DFT results

Calculations on IrRhCoCu (P3m1) with PET-OMat-S (machine-learned potential) yield a bulk modulus of 202 GPa.

Calculations on Ag6SiSO8 (I41/amd) with r2SCAN+D3(BJ) yield a calculated widest gap near the Fermi level of 1.043 eV and a calculated gap between filled and empty levels of 0.094 eV.

With r2SCAN, we obtain for C4 Hf2 Nb1 Ti1 (R3m, rhombohedral) a lattice constant a of 3.205 Å and a lattice constant c of 31.27 Å.

With PBEsol, we obtain for Co1 Pd1 Pt1 V1 (I-4m2, tetragonal) (remark: doubtful) a volume of 13 Å³ per atom.